Computed values

Crystal & Symmetry & Functional & Twice the first moment of the Eliashberg function α²F(ω) [meV²] & ω_log [meV] \\
\hline
Rh₂BaGe₂ & I4/mmm, tetragonal & PBEsol & 51 & 13.1 \\
ε-trinickel nitride & - & PBEsol & 298 & 23.3 \\
RuLiAs & P4/nmm, tetragonal & PBEsol & 100 & 17.8 \\
ThBiTe & P4/nmm, tetragonal & PBEsol & 27 & 9.2 \\
Cu₂YLiP₂ & P3̄m1, trigonal & PBEsol & 87 & 19.5 \\
SrTl2 & P63/mmc & PBEsol & 20 & 6.5 \\